Simulation summary

At the LDA level, CoSi2 (cobalt disilicide) (I4/mcm) shows an electronic density of states near the Fermi level (within about 0.2 eV) of 0.342 states/eV per atom.